compound & space group & system & theory & remark & result \\
\hline
tetragonal CoNiSi$_4$ & P4/mmm & Ge$_\text{Si}$, (001)-oriented, in-plane biaxial strain of -1%, 1 of 16 sites doped & optB88-vdW & - & density of states within about 0.4 eV of the Fermi energy 0.192 states/eV per atom \\
trigonal MoSi$_2$C$_3$ & P3m1 & - & LDA & - & density of states within about 0.4 eV of the Fermi energy 0.269 states/eV per atom \\
beta-TiCl$_3$ & - & Zr$_\text{Ti}$, with 16.7% zirconium & rev-vdW-DF2 & - & density of states within about 0.4 eV of the Fermi energy 0.483 states/eV per atom \\
tetragonal RbO$_3$ & I4/mcm & - & GGA-PBE & doubtful & density of states within about 0.4 eV of the Fermi energy 0.678 states/eV per atom \\
cubic Ta$_2$VOs & Fm$\bar{3}$m & neutral v$_\text{Ta}$, 32 atoms/cell & GGA-PBE & - & density of states within about 0.4 eV of the Fermi energy 0.881 states/eV per atom \\
rhombohedral LiMg$_2$Pt & R$\bar{3}$m & +2% biaxial strain in the (111) plane & revPBE & - & density of states within about 0.4 eV of the Fermi energy 0.359 states/eV per atom \\
rhombohedral Hf$_3$ZrNi$_7$Ge$_6$ & R$\bar{3}$m & - & GGA-PBE & - & density of states within about 0.4 eV of the Fermi energy 0.744 states/eV per atom; mixing enthalpy with respect to Im$\bar{3}$m Hf$_4$Ni$_7$Ge$_6$ and Im$\bar{3}$m Zr$_4$Ni$_7$Ge$_6$ -1.138 meV/atom \\
CaTaO3 & Pm-3m & - & GGA-PBE & - & density of states within about 0.4 eV of the Fermi energy 0.233 states/eV per atom \\
HfTi5N6 & P2/m & neutral N vacancy (site 3 of 4), 24-atom cell & GGA-PBEsol & - & density of states within about 0.4 eV of the Fermi energy 0.402 states/eV per atom \\
CuPd5P2As2 & Fmm2 & - & LDA & - & density of states within about 0.4 eV of the Fermi energy 0.614 states/eV per atom \\
rock-salt TiN & Fm-3m & Nb substituting for Ti, 3.7% Nb & GGA-PBEsol & - & density of states within about 0.4 eV of the Fermi energy 0.401 states/eV per atom \\
Mg14HfSn & Amm2 & neutral Mg vacancy (site 5 of 7), 32-atom cell & GGA-PBE & - & density of states within about 0.4 eV of the Fermi energy 0.497 states/eV per atom \\
Hf2ZrTiN4 & Pmm2 & neutral Hf vacancy (site 1 of 2), 32-atom cell & GGA-PBE & - & density of states within about 0.4 eV of the Fermi energy 0.358 states/eV per atom \\
monoclinic PdCrO$_2$ & C2/m & neutral B$_\text{i}$, 32 atoms/cell & r²SCAN & - & density of states within about 0.4 eV of the Fermi energy 0.251 states/eV per atom; spin polarization near the Fermi level 1.95 %; M$_{tot}$ per cell 0.909 Bohr magnetons; largest single-site spin moment (m$_{max}$) 2.240 Bohr magnetons \\
A15 Zr3Sn & Pm-3n & neutral Sn-on-Zr antisite, 32-atom cell & r²SCAN & - & density of states within about 0.4 eV of the Fermi energy 1.101 states/eV per atom \\
trigonal HfPtSe$_4$ & P$\bar{3}$m1 & Sb$_\text{Se}$ (next to 3 Pt), with 6.25% antimony & vdW-DF & - & density of states within about 0.4 eV of the Fermi energy 0.281 states/eV per atom \\